First-principles data

orthorhombic KNaGeAs2 (space group Ima2), (001) in-plane biaxial strain of -0.5%
functional: PBE
strain energy per atom: 0.239 meV/atom
mean in-plane normal stress in the tension-positive convention: -0.229 GPa

α-TiO, ε_biax = -3% in the (001) plane, all other strains zero
functional: PET-MAD-S 1.6 (machine-learned potential)
strain energy per atom: 31.47 meV/atom
mean in-plane normal stress in the tension-positive convention: -16.99 GPa